DFT results

| crystal | space group | theory | atomic volume [Å^3/atom] |
|---|---|---|---|
| AgYSSe | R3m | hybrid DFT (HSE06) | 22.9 |
| K2NaLiCu4Se4 | C2/m | DFT (PBEsol) | 20.6 |
| BaMg2As2 | I4/mmm | DFT (r2SCAN) | 25.8 |
| CsInS2 | I-4m2 | PET-OMAD-S (machine-learned potential) | 28.4 |